Compound & Space group & System & Method & Remark & Result \\
\hline
La2PdO2 & I4/mmm & - & MACE-MPA-0 (machine-learned potential) & - & shear modulus (Hill average) 33.84 GPa; Young's modulus (Hill average) 88.08 GPa; elastic constant C11 138.1 GPa; elastic constant C12 46.61 GPa; elastic constant C13 46.98 GPa; elastic constant C33 111.1 GPa \\
monoclinic BiCaS2Br & C2/m & (010)-oriented surface, t_film = 8.0 Å & GGA-PBEsol & - & calculated smallest direct gap 2.188 eV \\
RbKFe2Se4 & C2 & Sb substituting for Se (5-fold site), 1 in 16 & WC & - & net spin moment of the cell 0.967 μB; largest spin moment on one atom 3.095 μB \\
cubic Na & Im-3m & (111)-oriented surface, t_film = 4.8 Å & r²SCAN & - & mean distance to the nearest neighbour 3.477 Å; distance between the film's outermost nuclei 3.504 Å; shortest distance between two atoms 3.450 Å \\
Mo3Al8 & C2/m & Cd substituting for Al (site 2 of 4), 1 in 24 & SG4 & - & density of states within about 0.4 eV of the Fermi level 0.304 states/eV per atom \\
InTi4 & - & (010)-oriented film, thickness ≈ 8 Å, indexed as {001} in the underlying tetragonal cell, Al substituted for the outermost In & HSE & doubtful & work function 3.74 eV \\
Sc6Se5S & C2/m & (010) surface, 11.4 Å film & DFT-LDA & - & density of states within about 0.2 eV of the Fermi level 0.368 states/eV per atom \\
tetragonal BiCuAu5 & P4/mmm & bismuth-site germanium (Ge_Bi), 1 of 4 replaced & r²SCAN & - & substitution energy 0.66 eV \\
HfNiSi2 & P4/nmm & (100) surface, 11.0 Å film & HSE & - & calculated band gap 0.00 eV \\
rhombohedral La2PTe & R3m & neutral tellurium-on-phosphorus antisite (Te_P), relative to the pure elements, supercell of 28 atoms & TM & doubtful: it includes the strain energy of another functional's geometry & formation energy 0.05 eV \\
Pt4Mg5Ga & C2/m & - & PET-OMat-S (machine-learned potential) & - & volume 18.4 Å³ per atom \\
trigonal Ga6Ni2Co & P-3m1 & nickel-site lithium (Li_Ni), 1 of 8 replaced & GGA-PBEsol & - & density of states within about 0.4 eV of the Fermi level 0.512 states/eV per atom \\
rhombohedral ScLaSe2 & R-3m & (11-20)-oriented surface, t_film = 11.9 Å & PET-MAD-S 1.6 (machine-learned potential) & - & surface energy 0.98 J/m² \\
trigonal PtRh2 & P-3m1 & platinum-site iridium (Ir_Pt), 1 of 9 replaced & HSE & - & substitution energy 0.14 eV \\
orthorhombic BiPbFr & Imm2 & - & MS1 & doubtful & hole mass (harmonic mean over directions) 0.602 m_e \\
Sn2NiAuBa & - & (100)-oriented film, thickness ≈ 9 Å, indices referred to the ordered cell, In substituted for the outermost Sn & GGA-PBEsol & - & work function 3.53 eV \\